Simulation summary

| Formula | Symmetry | System | Theory | Remark | Result |
|---|---|---|---|---|---|
| alpha-germanium(II) sulfide | - | isolated sheet, number of layers: 2 | rev-vdW-DF2 | - | average nearest-neighbor distance 2.436 Å; separation of the outermost nuclei along the surface normal 7.880 Å; mean layer spacing 5.253 Å |
| ordered In0.5Ga0.5As0.5Sb0.5 | R3m | (11-20) slab, 4.3 Å slab | DFT (PBE) | doubtful: it includes the strain energy of another functional's geometry | surface formation energy 0.2 J/m^2 |
| gallium(III) antimonide (GaSb) | - | (110) slab, 13.2 Å slab | DFT (PBE) | - | average nearest-neighbor distance 2.678 Å; slab thickness between the outermost nuclei 11.53 Å; shortest interatomic contact 2.661 Å |
| zinc silicon nitride (ZnSiN2) | R3m | (11-20) slab, 9.3 Å slab | DFT (PBE) | - | VBM depth below vacuum 5.4 eV |
| AlGaAs2 | Cm | - | DFT (PBEsol) | - | formation enthalpy -0.4 eV atom⁻¹ |
| Ga2RhRu | Fm-3m | - | DFT (PBEsol) | - | a-axis length 5.976 Å; mass per unit volume 10.69 g/cc; average nearest-neighbor distance 2.588 Å; shortest interatomic contact 2.588 Å |
| ordered Cd0.5Zn0.5O | R3m | (11-20) slab, 6.9 Å slab | PW91 | - | VBM depth below vacuum 5.8 eV |
| B1 hafnium mononitride | - | (001) slab, 11.3 Å slab | DFT (PBEsol) | - | surface formation energy 1.7 J/m^2 |